Simulation summary

| Compound | System | Method | Remark | Electron affinity [eV] |
|---|---|---|---|---|
| BiSbSeTe2 | free-standing 2D crystal | DFT-PBE | doubtful | 4.5 |
| BiSbSe2Te | free-standing 2D crystal, +1% biaxial strain in its plane | PBE0@PBE | - | 4.5 |
| Sb2Se2Te | free-standing 2D crystal, +1.5% biaxial strain in its plane | LAK | doubtful | 5.0 |
| Bi2BrICl4 | free-standing 2D crystal, +0.5% biaxial strain in its plane | HSE06@PBE | doubtful | 4.0 |
| Zr3TiS8 | free-standing 2D crystal, on the lattice of HfZr3S8 | DFT-HSE06 | - | 5.3 |
| WCrO6 | free-standing 2D crystal | DFT-HSE06 | doubtful | 8.1 |
| MnBi2Se2Te2 | free-standing 2D crystal | DFT-r2SCAN | - | 4.5 |
| InI | sheet | DFT (LDA) | - | 3.0 |
| AlN | free-standing 2D crystal | DFT (LDA) | - | 2.6 |
| Bi2S3 | free-standing 2D crystal | rSCAN | - | 5.3 |
| HfSnS4 | free-standing 2D crystal | BLYP | - | 6.1 |
| SnTe | sheet, +0.75% uniaxial strain in its plane, at right angles to a shortest lattice vector | DFT-PBE | doubtful: the k-points may have missed a band edge, or a crossing of bands | 3.5 |
| Sn2S3Se | free-standing 2D crystal, +1% biaxial strain in its plane | DFT (LDA) | doubtful | 5.5 |
| WTe2 | sheet | DFT-PBEsol | - | 3.5 |
| Sb2SeTe2 | free-standing 2D crystal | BLYP | - | 4.0 |
| Bi3SbS3Te3 | free-standing 2D crystal | PBE+D3 | doubtful | 4.7 |